Simulation summary

[HSEsol] CrVO4-type PVO4, neutral vacancy on the P sublattice (v_P), periodic cell with 36 atoms (remark: not the ground state): calculated occupied-unoccupied gap = 0.513 eV, net magnetic moment of the simulation cell (spin only) = 7 Bohr magnetons, maximum local spin moment = 1.278 Bohr magnetons
[DFT-PBEsol] TaWMo2 (Imm2, no. 44), neutral N at an interstitial site (N_i), periodic cell with 36 atoms: density of electronic states g(E) within roughly 0.4 eV on either side of the Fermi level = 0.496 states/eV per atom
[hybrid DFT (HSE06)] Cd7STe6 (R3m, no. 160), Ga substitutional on Cd (Ga_Cd) (site 5 of 7), substitution level 1/21 (remark: doubtful): ΔE_sub = 1.1 eV
[hybrid DFT (HSE06)] Fe3Pt4Ni2 (C2/m, no. 12) (remark: doubtful: it includes the strain energy of another functional's geometry): formation enthalpy = -0.5 eV/atom
[PET-MAD-S 1.6 (machine-learned potential)] Mg3Y2LuIr2Au (Amm2, no. 38): shear sound speed (polycrystalline) = 1.933 km s⁻¹, θD from the mean sound velocity = 235.4 K
[MACE-MPA-0 (machine-learned potential)] Zr2Ti3CrN6 (Amm2, no. 38), neutral vacancy on the Ti sublattice (V_Ti) (site 3 of 3), 24-atom supercell, referenced to the pure elements: E_f = 3.1 eV
[DFT (r2SCAN)] TiPdSi (P-62m, no. 189), (10-10) facet, film thickness 9.2 Å: average distance from each atom to its closest neighbor = 2.485 Å, vertical distance between the film's topmost and bottommost nuclei = 8.010 Å, separation of the closest pair of atoms = 2.358 Å
[DFT (LDA)] Ti3Ni4 (R-3, no. 148), Pb substitutional on Ti (Pb_Ti), substitution level 1/12 (remark: doubtful: the cells may differ in a second way, such as a distortion that only some of them made, so their differences needn't come from the stated change): density of electronic states g(E) within roughly 0.4 eV on either side of the Fermi level = 0.781 states/eV per atom
[hybrid DFT (HSE06)] Co4AsSb3 (Pmm2, no. 25), neutral As self-interstitial (As_i), periodic cell with 32 atoms (remark: doubtful: a label or description may not fit the structure that was computed): density of electronic states g(E) within roughly 0.4 eV on either side of the Fermi level = 0.427 states/eV per atom
[hybrid DFT (HSE06)] Ti3ZnN2 (P63/mmc), neutral N vacancy, 48-atom cell, from the pure elements (remark: doubtful: it includes the strain energy of another functional's geometry): E_f = 4.0 eV
[HISS] AgZn2GaS4 (I-42m, no. 121), (100) facet, film thickness 5.5 Å: VBM depth below vacuum = 7.1 eV
[hybrid DFT (HSE06)] AgIn5, (010) film, about 13 Å thick (remark: doubtful): density of electronic states g(E) within roughly 0.2 eV on either side of the Fermi level = 0.373 states/eV per atom
[hybrid DFT (HSE06)] Sc4Ag2ZnGa (R-3m, no. 166), (11-20) facet, film thickness 7.1 Å: calculated E_gap = 0.0 eV
[DFT-PBEsol] TiRh5Ga4 (P4/mmm, no. 123), (110) facet, film thickness 6.2 Å: calculated E_gap = 0.0 eV
[PET-OMat-S (machine-learned potential)] InMnGaF6 (P312, no. 149): c44 = 9.75 GPa, Poisson's ratio (Hill) = 0.337, longitudinal sound velocity vl (polycrystalline) = 3.587 km s⁻¹, shear sound speed (polycrystalline) = 1.778 km s⁻¹, θD from the mean sound velocity = 229.6 K
[DFT (r2SCAN)] Li3Al2GaS6 (Cm, no. 8): calculated E_gap = 2.2 eV
[SG4] RuB (P63/mmc, no. 194), (10-10) facet, film thickness 7.4 Å: density of electronic states g(E) within roughly 0.2 eV on either side of the Fermi level = 0.517 states/eV per atom
[hybrid DFT (HSE06)] BeHgS2 (P-4m2, no. 115), Al substitutional on Be (Al_Be), substitution level 1/8: calculated largest eigenvalue gap in the neighborhood of the Fermi level = 1.902 eV, calculated occupied-unoccupied gap = 0.000 eV
[r2SCAN+rVV10] ZrNbN (P4/nmm, no. 129), (100) facet, film thickness 9.9 Å: workfunction = 3.4 eV
[DFT (r2SCAN)] TiMoN2 (P-3m1), O substituting for N, 1 in 18: density of electronic states g(E) within roughly 0.4 eV on either side of the Fermi level = 0.331 states/eV per atom
[HSEsol] CdCoC2O6 (R-3): calculated largest eigenvalue gap in the neighborhood of the Fermi level = 4.271 eV, calculated occupied-unoccupied gap = 4.271 eV, maximum local spin moment = 2.725 Bohr magnetons
[hybrid DFT (HSE06)] Cd2HgTe3 (Cc), (010) surface, 13.8 Å film: average distance from each atom to its closest neighbor = 2.796 Å, vertical distance between the film's topmost and bottommost nuclei = 12.02 Å, separation of the closest pair of atoms = 2.771 Å
[hybrid DFT (HSE06)] HfTiV3Mo2 (C2/m, no. 12): mean atomic volume = 15 A^3/atom
[BLYP] CaHg2 (P6/mmm), (11-20) surface, 7.3 Å film: surface energy per unit area = 0.7 J/m^2